* pseudobrookite-type magnesium dititanate, +2% (100) biaxial strain, out-of-plane dimension fixed: SCAN (remark: doubtful) conduction-band effective mass 2.01 mₑ